Calculations on YScAlN3 [Imm2] (at 4 GPa) with DFT-LDA yield a computed energy gap of 0.41 eV.
Calculations on Ti2NbTa2C5 [R3m] (+0.5% biaxial strain in the (10-10) plane) with MACE-MPA-0 (machine-learned potential) yield an energy difference ΔE with respect to the unstrained lattice of 1.063 meV per atom and an average in-plane stress (σxx + σyy)/2 (tensile > 0) of 3.118 GPa.
Calculations on intermetallic Fe2Ni [P-3m1, #164] with EAM (force field) yield an atomic volume of 10.9 Å³ per atom.
With DFT (r2SCAN), we obtain for the scandium indium gallium nitride Sc3InGa2N6 [C2/c, #15] an E − E(C2 ordering) of -5.775 meV per atom.
Calculations on ZrPtGe2 [Pmn21] (+1.2% biaxial strain in the (010) plane) with PBE+SOC yield a computed energy gap of 0.00 eV.
Calculations on the gallium scandium nitride Ga2ScN3 [P6_3mc, #186] (+2.4% uniaxial deformation along [11-20]) with CHGNet 0.3.0+D3(BJ) (machine-learned potential) yield an energy difference ΔE with respect to the unstrained lattice of 2.431 meV per atom and a uniaxial stress (tension positive) of 2.546 GPa.
With rev-vdW-DF2, we obtain for GaB5N5P [P3m1] a DOS near EF (about ±0.4 eV) of 0.258 states/eV per atom.
With DFT-LDA, we obtain for the bismuth ruthenium iron oxide Bi2RuFeO6 [C2/m, #12] (P = 3 GPa) a DOS near EF (about ±0.2 eV) of 0.731 states/eV per atom, a spin polarization near EF of -33.92 % and a maximum local spin moment of 3.086 μ_B.
Calculations on Zr2Nb2MoC5 [R-3m] with revPBE yield a formation enthalpy of -0.61 eV/atom.
With LDA+SOC, we obtain for Al4P2AsSb [Pmm2] (at 4 GPa) an atomic volume of 21.6 Å³ per atom.
Calculations on a two-dimensional crystal of niobium selenide NbSe2 (under an in-plane biaxial strain of -0.75%) with DFT (PBE) yield a mean distance to the closest neighbouring atom of 2.609 angstrom, a thickness t measured between outermost atomic centres of 3.373 angstrom, a min. Nb–1NN distance of 2.609 angstrom and a longest Nb–neighbour distance in the first coordination sphere of 2.609 angstrom.
Calculations on Ge2Sc2Se5 [P-3m1] with rev-vdW-DF2 yield a formation enthalpy of -1.03 eV/atom.
Calculations on GeSi3O8 [P-4m2, #115] (P = 6 GPa) with DFT (PBE) (remark: doubtful) yield a harmonic average of the effective mass of holes over crystal directions of 1.820 m₀.
Calculations on intermetallic MoAg [Cmmm, #65] with DFT (PBEsol) (remark: without LO-TO splitting) yield a top zone-centre optical mode of 211 cm^-1.
With DFT (PBEsol), we obtain for Cr2HfCN2 [P-3m1, #164] (P = 2 GPa) (remark: doubtful) a crystal density of 8.175 g/cm3, a mean distance to the closest neighbouring atom of 1.934 angstrom and a ⟨dNN⟩ (Cr site, 4-fold coordination) of 1.941 angstrom.
With DFT (PBEsol), we obtain for the sodium copper bromide Na2CuBr3 [P-3m1, #164] a min. optical phonon freq. at Γ (imag. as negative) of 34.74 cm^-1, an average high-frequency dielectric constant of 3.993 and a n_avg (long-wavelength limit, mean over directions) of 1.998.